HSE06 gives RbSrAs (space group P4/nmm) a theoretical VBM–CBM gap of 1.54 eV. r2SCAN gives U2AsP (space group R-3m) a theoretical VBM–CBM gap of 0.00 eV. HSE06 gives Cs2AuI7 (space group I4/mmm) a theoretical VBM–CBM gap of 1.24 eV. r2SCAN+rVV10 gives Cs2PdAs2 (space group Cmcm) a theoretical VBM–CBM gap of 0.00 eV. HSE06 gives hexagonal Hg2NBr a theoretical VBM–CBM gap of 2.11 eV. DD-r2SCANH with spin-orbit coupling gives Y2(OH)2F4·3H2O (space group C2/m) a theoretical VBM–CBM gap of 10.27 eV. r2SCAN+U+rVV10 predicts that Pb3FeAs8O24 (space group C2/m) has a theoretical VBM–CBM gap of 2.77 eV. r2SCAN gives stannite-type Cu2FeGeSe4 a theoretical VBM–CBM gap of 0.54 eV. HSE06 gives CsCuO2 (space group Cmcm) a theoretical VBM–CBM gap of 3.02 eV. HSE06 gives MgBeF4 (space group I-4) a theoretical VBM–CBM gap of 9.06 eV. r2SCAN+D4 gives H4P2O3 (space group C2) a theoretical VBM–CBM gap of 5.96 eV. r2SCAN predicts that VMo3 (space group P4/mmm) has a theoretical VBM–CBM gap of 0.00 eV.